| crystal | system | functional | remark | result |
|---|---|---|---|---|
| isolated system of one neutral lithium atom and one neutral vanadium atom | lowest electronic state obtained, classical binary collision, repulsive part of the potential only, energy in the centre-of-mass frame | scalar-relativistic CCSD(T) | not checked against measurements; less sure, as one determinant describes the pair poorly | elastic momentum-transfer cross section Qm at 100 eV 1.55 Å²; elastic momentum-transfer cross section Qm at 300 eV 0.741 Å²; elastic momentum-transfer cross section Qm at 1000 eV 0.295 Å²; elastic momentum-transfer cross section Qm at 3000 eV 0.106 Å² |
| isolated system of one neutral ruthenium atom and one neutral lutetium atom | lowest electronic state obtained, classical binary collision, repulsive part of the potential only, energy in the centre-of-mass frame | scalar-relativistic CCSD(T) | not checked against measurements; less sure, as one determinant describes the pair poorly | elastic momentum-transfer cross section Qm at 100 eV 4.59 Å²; elastic momentum-transfer cross section Qm at 300 eV 3.12 Å² |
| isolated system of one neutral manganese atom and one neutral tungsten atom | lowest electronic state obtained, classical binary collision, repulsive part of the potential only, energy in the centre-of-mass frame | scalar-relativistic LDA | not checked against measurements | elastic momentum-transfer cross section Qm at 100 eV 3.75 Å²; elastic momentum-transfer cross section Qm at 300 eV 2.54 Å²; elastic momentum-transfer cross section Qm at 1000 eV 1.51 Å²; elastic momentum-transfer cross section Qm at 3000 eV 0.838 Å² |
| isolated system of one neutral lithium atom and one neutral barium atom | lowest electronic state obtained, classical binary collision, repulsive part of the potential only, energy in the centre-of-mass frame | scalar-relativistic ωB97M-V | not checked against measurements | elastic momentum-transfer cross section Qm at 100 eV 2.54 Å²; elastic momentum-transfer cross section Qm at 300 eV 1.28 Å²; elastic momentum-transfer cross section Qm at 1000 eV 0.531 Å²; elastic momentum-transfer cross section Qm at 3000 eV 0.209 Å² |